Computed values

crystal & symmetry & theory & result \\
\hline
BeCl$_4$Mg & Cmcm & r2SCAN+rVV10 & theoretical density 2.38 g/cc; E$_{hull}$ (compound itself excluded from the hull) 49 meV per atom; cohesive energy (E$_{coh}$) 3.73 eV/atom \\
O$_4$ScY & Cm & DFT-r2SCAN & volume per atom 12 Å³/atom \\